Computed values

TiSiC2 in R3m, -0.75% biaxial strain in the (0001) plane / PBEsol on HSE06 bands + spin-orbit coupling / hole mobility at room temperature averaged over x, y and z: 39.73 cm²/Vs / μ_p (∥ strained plane, avg., 300 K): 26.41 cm²/Vs / p-type carrier mobility at room temperature, perpendicular to the plane of applied strain: 66.38 cm²/Vs
tetragonal PbTiO3, +2% biaxial strain in the (001) plane / PBEsol on HSE06 bands + spin-orbit coupling / hole mobility at room temperature averaged over x, y and z: 81.28 cm²/Vs / μ_p (∥ strained plane, avg., 300 K): 100.4 cm²/Vs / p-type carrier mobility at room temperature, perpendicular to the plane of applied strain: 43.00 cm²/Vs